| Formula | Space group | System | Functional | Remark | Result | experiment |
|---|---|---|---|---|---|---|
| SnSiO₄ | P2₁ | - | BLYP | doubtful: it relaxed to a cell whose proportions differ from the given one's by over 8% | average electron effective mass 0.58 m_e | - |
| PbSnS₂ | Pmm2 | - | PET-OMAD-S (machine-learned potential) | - | cell volume per atom 24.8 A^3/atom | - |
| SnGeS2Se2 | Pm | sheet, 1 layer | DFT (LDA) | doubtful: it includes the strain energy of another functional's geometry | E_form -0.26 eV atom⁻¹ | - |
| Co3Ni2Si10 | P-1 | Cu substituting for Ni, 1 in 4 | DFT-PBEsol | doubtful: it includes the strain energy of another functional's geometry | ΔE_sub 1.65 eV | - |
| Cd₂MgSeTe₂(11-20) | P3m1 | 9.1 Å film | DFT-PBEsol | doubtful: it includes the strain energy of another functional's geometry | surface formation energy 0.29 J/m^2 | - |
| cubic AlP | - | neutral Al-on-P antisite defect, 54-atom cell | DFT-PBE | - | calculated widest DOS gap near the Fermi level E_F 0.230 eV; calculated ε(lowest unoccupied) − ε(highest occupied) 0.000 eV | undoped AlP (F-43m): band gap 2.45 eV (300 K) |
| TiVO₄(100) | I-4m2 | 3.7 Å film | DFT-PBE | - | DOS near E_F (about ±0.2 eV) 0.533 states/eV per atom; DOS spin polarization near E_F 74.87 %; largest on-site spin moment 0.578 Bohr magnetons | - |
| GaGe₂SbTe₅ | P3m1 | In substitutional on Sb, 1 in 4 | rVV10 | - | cell length a 4.268 Å; c-axis lattice parameter 17.03 Å; ⟨d_NN⟩ (dopant site, 6-fold coordination) 3.099 Å; change in average atomic volume -0.318 % | - |
| FeGa | Pm-3m | Li substitutional on Ga, 1 in 16 | SevenNet-l3i5 (machine-learned potential) | - | ΔE_sub 0.96 eV | - |
| Al₆PN₅ | Cm | - | DFT-PBEsol | - | average bond length from Al to its 3 closest atoms 1.922 Å | - |
| InGaSb2 | P3m1 | (11-20) surface, 4.5 Å film | DFT-HSE06 | - | conduction band minimum below the vacuum level 3.55 eV | - |
| IrNiGe₂(100) | Pmn2₁ | 7.3 Å film | DFT-PBE | - | work function φ 4.65 eV | - |
| Zr2GeSiO8 | I-4 | neutral Zr vacancy (site 1 of 2), 24-atom cell | DFT-HSE06 | - | calculated widest DOS gap near the Fermi level E_F 2.319 eV; calculated ε(lowest unoccupied) − ε(highest occupied) 0.555 eV; total magnetization of the cell 4 Bohr magnetons; largest on-site spin moment 0.650 Bohr magnetons | - |
| VNiSi | F-43m | - | optB86b-vdW | - | net magnetic moment μ 0.30 μB/atom | - |
| ZrPtS2Se2 | Pm | sheet, 2 layers | r²SCAN+D3(BJ) | doubtful | conduction band minimum below the vacuum level 4.96 eV | - |
| rocksalt PbTe(110) | - | 4.6 Å film | PET-MAD-S 1.6 (machine-learned potential) | - | surface formation energy 0.22 J/m^2 | - |
| W₂CoIr₃ | R-3m | - | rVV10 | not the ground state; doubtful: the result may owe much to the strain of another method's geometry | DOS spin polarization near E_F -14.75 %; largest on-site spin moment 0.811 Bohr magnetons | - |
| W₄S₅Se₃ | Pm | - | DFT-HSE06 | - | calculated widest DOS gap near the Fermi level E_F 1.475 eV; calculated ε(lowest unoccupied) − ε(highest occupied) 1.475 eV | - |
| Mg6SiSn2 | Immm | (001) surface, 21.0 Å film | DFT-PBEsol | - | E_vac − E_VBM 3.94 eV | - |
| InGaP₂ | Cm | Se substitutional on P (site 2 of 6), 1 in 18 | PBEsol+D3 | doubtful: it includes the strain energy of another functional's geometry | ΔE_sub 0.51 eV | - |
| KSnAs | P6₃mc | neutral interstitial Li atom, 24-atom cell, from the pure elements | DFT-r2SCAN | - | energy of formation 0.60 eV | - |
| NaAuO2 | C2/m | (100) surface, 6.0 Å film | PBE0@PBE | - | calculated energy band gap 3.61 eV | - |
| RuIr₂(0001) | P-3m1 | 6.7 Å film | DFT-PBEsol | doubtful: it includes the strain energy of another functional's geometry | surface formation energy 2.44 J/m^2 | - |
| CuAgBr₂ | P-4m2 | neutral Br monovacancy, 32-atom cell | DFT-PBEsol | - | calculated widest DOS gap near the Fermi level E_F 1.391 eV; calculated ε(lowest unoccupied) − ε(highest occupied) 0.000 eV | - |